ωB97M-V/SMD//B3LYP-D4 with no outer waters run on Au(C2H4O2)(OH)(H2O)2²⁺ (aq), square planar, singlet, ligand bound by 1 carboxyl O, protonated at carboxyl O; ligand, in any protonation state: acetate finished: Wiberg bond order from Au to the ligand's carboxyl O = 0.44, Wiberg bond order from Au to hydroxide = 0.58, lowest Wiberg bond order from Au to water = 0.30, highest Wiberg bond order from Au to water = 0.36